First-principles data

We ran DFT (PBEsol) on Re diffusion along the Σ11 (113)[1-10] symmetric tilt grain boundary in fcc Rh (remark: the same calculation in r2SCAN missed its lab check) and found that its Re_Rh–V_Rh pair migration barrier along [11̄0] is 1.34 eV and its Re_Rh–V_Rh pair migration barrier along [332̄] is 2.47 eV.